| Crystal | System | Functional | Remark | ΔEB(O 1s, initial state) with respect to the pristine-film O average [eV] | O 1s binding energy shift in the initial-state approximation, relative to the same atom without the defect [eV] |
|---|---|---|---|---|---|
| amorphous InGaZnO4 (cooled at 3 K/ps) | O atom (bonded to 1 In, 1 Ga and 1 Zn; 1.47 Å from the defect) at interstitial H (charge -1; as a hydroxyl; nearest metals In at 2.3 Å, Ga at 2.5 Å, In at 2.5 Å, Ga at 2.8 Å and Zn at 3.0 Å) | r2SCAN | not checked against measurements; a learned potential made the glass; metals trap two of the electrons, and in HSE06 such forms are almost never as stable as charge +1; without the cell's charged background, about 0.2 eV higher per unit of positive charge; with the core hole its sign may differ | 0.31 | 0.27 |
| amorphous 4:2:3 indium-gallium-zinc oxide | O atom (bonded to 4 Zn; 2.91 Å from the defect) at interstitial H (charge -1; as a hydroxyl; nearest metals Ga at 2.3 Å, Zn at 2.5 Å, Zn at 2.5 Å, Zn at 2.5 Å and Ga at 2.6 Å) | r2SCAN | not checked against measurements; a learned potential made the glass; it may ionize in a larger cell; metals trap two of the electrons, and in HSE06 such forms are almost never as stable as charge +1; without the cell's charged background, about 0.2 eV higher per unit of positive charge; with the core hole its sign may differ | -0.51 | -0.13 |